Computed values

Ta2Co (I4/mcm), Mg substituting for Co, 1 in 8 by OFR2 -> electronic DOS in a window of about ±0.4 eV centered on the Fermi energy 0.966 states/eV per atom
V<sub>3</sub>Pd<sub>2</sub> (I4/mmm) by r2SCAN -> electronic DOS in a window of about ±0.4 eV centered on the Fermi energy 0.856 states/eV per atom
WC-type NbN (P-6m2), Zn substituting for Nb, 25% Zn by r2SCAN -> electronic DOS in a window of about ±0.4 eV centered on the Fermi energy 0.430 states/eV per atom
SrCa<sub>2</sub>Zn<sub>2</sub>Ga<sub>2</sub> (R-3m), neutral Zn-on-Ga antisite defect, 28-atom supercell by HSE06 -> electronic DOS in a window of about ±0.4 eV centered on the Fermi energy 0.345 states/eV per atom
Ba<sub>2</sub>Au<sub>4</sub>AlGe<sub>3</sub> (P-4m2), substitutional Sr impurity at the Ba site, dopant: Sr, 25% by HSE06 -> electronic DOS in a window of about ±0.4 eV centered on the Fermi energy 0.366 states/eV per atom
Ta<sub>2</sub>W<sub>3</sub>S<sub>10</sub> (P1), substitutional Se impurity at the S site (site 10 of 10), on 1 of 20 sublattice sites by r²SCAN+D3(BJ) -> electronic DOS in a window of about ±0.4 eV centered on the Fermi energy 0.303 states/eV per atom
PtPd<sub>14</sub>Bi (Amm2) by vdW-DF-C09 -> electronic DOS in a window of about ±0.4 eV centered on the Fermi energy 1.524 states/eV per atom
Ba2SrIn (P4/mmm), Eu substituting for Sr, 1 in 8 by r2SCAN -> electronic DOS in a window of about ±0.4 eV centered on the Fermi energy 1.020 states/eV per atom, spin polarization near the Fermi level 3.48 %, net magnetic moment of the simulation cell (spin only) 7.725 μ_B, largest local magnetic moment (spin contribution) 7.441 μ_B
PtCu6 (R-3m) by SG4 -> electronic DOS in a window of about ±0.4 eV centered on the Fermi energy 0.313 states/eV per atom
RbMoCl<sub>6</sub> (R-3m) by optPBE-vdW -> electronic DOS in a window of about ±0.4 eV centered on the Fermi energy 0.510 states/eV per atom, spin polarization near the Fermi level 81.06 %, largest local magnetic moment (spin contribution) 0.845 μ_B
Y<sub>4</sub>Cu<sub>2</sub>ZnGa (R-3m), substitutional Ge impurity at the Ga site, on 1 of 4 sublattice sites by PBEsol -> electronic DOS in a window of about ±0.4 eV centered on the Fermi energy 0.852 states/eV per atom
YCo<sub>2</sub>Si<sub>2</sub> (I4/mmm), neutral Co-on-Si antisite defect, 25-atom supercell by HSE06 -> electronic DOS in a window of about ±0.4 eV centered on the Fermi energy 0.302 states/eV per atom
Zr<sub>2</sub>N<sub>2</sub>Te (P-3m1), neutral Te vacancy, 30-atom supercell by HSE06 -> electronic DOS in a window of about ±0.4 eV centered on the Fermi energy 0.158 states/eV per atom
Hf<sub>4</sub>PtGa<sub>3</sub> (Pmm2), neutral Ga vacancy (site 3 of 3), 32-atom supercell by MS-B86bl -> electronic DOS in a window of about ±0.4 eV centered on the Fermi energy 0.632 states/eV per atom
TaNb<sub>5</sub>Co<sub>7</sub> (R3m), substitutional Sn impurity at the Nb site (site 5 of 5), dopant: Sn, 20% by r²SCAN+rVV10 (remark: doubtful: the cells may be in different spin or electronic states, so their differences needn't come from the stated change) -> electronic DOS in a window of about ±0.4 eV centered on the Fermi energy 0.923 states/eV per atom, net magnetic moment of the simulation cell (spin only) 10.94 μ_B
Ti3Rh2In3 (P-62m), neutral In vacancy, 24-atom cell by r²SCAN+SOC -> electronic DOS in a window of about ±0.4 eV centered on the Fermi energy 0.680 states/eV per atom
Y<sub>3</sub>Pt<sub>12</sub>Ga (P4/mmm), neutral Pt vacancy (site 3 of 5), 32-atom supercell by r2SCAN -> electronic DOS in a window of about ±0.4 eV centered on the Fermi energy 0.597 states/eV per atom
BaAlGe (P63/mmc) by PBEsol -> electronic DOS in a window of about ±0.4 eV centered on the Fermi energy 0.519 states/eV per atom
Mn7CdO12 (Im-3) by r²SCAN+rVV10 -> electronic DOS in a window of about ±0.4 eV centered on the Fermi energy 0.150 states/eV per atom, spin polarization near the Fermi level 99.88 %, largest local magnetic moment (spin contribution) 3.544 μ_B
Co<sub>2</sub>Ni<sub>2</sub>Ru<sub>3</sub> (Cm) by HSE06 -> electronic DOS in a window of about ±0.4 eV centered on the Fermi energy 0.529 states/eV per atom, spin polarization near the Fermi level -15.25 %, largest local magnetic moment (spin contribution) 2.112 μ_B
MgGa5 (R32) by HISS (remark: doubtful) -> electronic DOS in a window of about ±0.4 eV centered on the Fermi energy 0.290 states/eV per atom
Si<sub>4</sub>GeSn<sub>3</sub> (Pmm2), neutral Si vacancy (site 3 of 3), 32-atom supercell by r2SCAN -> electronic DOS in a window of about ±0.4 eV centered on the Fermi energy 0.238 states/eV per atom
Y<sub>6</sub>Zn<sub>5</sub>Al (Cmmm), neutral Al-on-Y antisite defect (next to 1 Al and 7 Zn), 36-atom supercell by HSE06 -> electronic DOS in a window of about ±0.4 eV centered on the Fermi energy 0.565 states/eV per atom
SrPt6Ga4 (P-6m2) by optPBE-vdW -> electronic DOS in a window of about ±0.4 eV centered on the Fermi energy 0.364 states/eV per atom